DFT results

[r2SCAN meta-GGA] Cd5Hg3Se6Te2 (space group P1): lattice parameter a = 4.433 Å, lattice parameter b = 9.858 Å, lattice parameter c = 11.71 Å
[r2SCAN meta-GGA] Ti2Ni2Al (space group P4/mbm), Ag substituting for Ni, 1 in 12: lattice parameter a = 6.767 Å, lattice parameter c = 3.070 Å, ⟨dNN⟩ (dopant site, 9-fold coordination) = 2.676 Å, lattice volume change on a per-atom basis = 1.993 %
[r2SCAN meta-GGA] LaTiO3 (space group C2/m): lattice parameter a = 13.19 Å, lattice parameter b = 3.883 Å, lattice parameter c = 5.896 Å, density = 5.169 g/cc, mean nearest-neighbour (NN) spacing = 2.023 Å, β (conventional cell) = 92.76 °
[r2SCAN meta-GGA] La5YAg4 (space group P4/mmm): lattice parameter a = 3.808 Å, lattice parameter c = 20.27 Å, density = 6.862 g/cc, mean nearest-neighbour (NN) spacing = 3.326 Å, shortest interatomic contact = 3.262 Å
[r2SCAN meta-GGA] Zn3Al (space group I4/mmm): lattice parameter a = 3.905 Å, lattice parameter c = 7.809 Å
[r²SCAN+D3(BJ)] WSTe (space group Imm2): lattice parameter a = 3.348 Å, lattice parameter b = 27.17 Å, lattice parameter c = 5.733 Å, density = 8.750 g/cc, mean nearest-neighbour (NN) spacing = 2.503 Å, average interlayer distance d = 6.792 Å
[r2SCAN meta-GGA] delafossite PdCoO2 (space group R-3m), Hf substituting for Co, 1 in 7: lattice parameter a = 2.869 Å, lattice parameter c = 18.02 Å, ⟨dNN⟩ (dopant site, 6-fold coordination) = 2.059 Å, lattice volume change on a per-atom basis = 4.607 %
[r2SCAN meta-GGA] CuInSiSe4 (space group I-4): lattice parameter a = 5.834 Å, lattice parameter c = 10.37 Å
[r2SCAN meta-GGA] ScAl2P3 (space group P-6m2): lattice parameter a = 3.612 Å, lattice parameter c = 9.011 Å
[r2SCAN meta-GGA] CdHgSSe (space group Pm): lattice parameter a = 6.954 Å, lattice parameter b = 4.267 Å, lattice parameter c = 7.391 Å
[GGA-PBEsol] ordered GeS0.25Se0.75, Ga incorporated on the Ge sublattice (site 3 of 4) in a sheet, on 1 of 16 sublattice sites: lattice parameter a = 3.892 Å, lattice parameter b = 8.056 Å, thickness between the outermost atoms = 2.820 Å, ⟨dNN⟩ (dopant site, 3-fold coordination) = 2.611 Å, relative change in area per atom = -0.956 %
[r2SCAN meta-GGA] NaGaSi (space group P63/mmc): lattice parameter a = 4.097 Å, lattice parameter c = 9.327 Å, density = 2.959 g/cc, mean nearest-neighbour (NN) spacing = 2.684 Å, shortest interatomic contact = 2.365 Å
[r2SCAN meta-GGA] SrCuAs (space group P-6m2): lattice parameter a = 4.209 Å, lattice parameter c = 4.388 Å, density = 5.576 g/cc, mean nearest-neighbour (NN) spacing = 2.711 Å, average distance d_avg from Sr to the 12 nearest atoms = 3.274 Å
[r2SCAN meta-GGA] LaNiBi (space group P63/mmc), Pb incorporated on the Bi sublattice, on 1 of 12 sublattice sites: lattice parameter a = 4.518 Å, lattice parameter c = 17.02 Å, ⟨dNN⟩ (dopant site, 3-fold coordination) = 2.611 Å, lattice volume change on a per-atom basis = 0.004 %
[r2SCAN meta-GGA] Ta3Si5C8 (space group Pm): lattice parameter a = 5.702 Å, lattice parameter b = 3.177 Å, lattice parameter c = 10.46 Å
[GGA-PBEsol] MgNiAu6 (space group P4/mmm), Ag incorporated on the Ni sublattice, on 1 of 4 sublattice sites: lattice parameter a = 5.680 Å, lattice parameter c = 4.045 Å, ⟨dNN⟩ (dopant site, 12-fold coordination) = 2.881 Å, lattice volume change on a per-atom basis = 1.185 %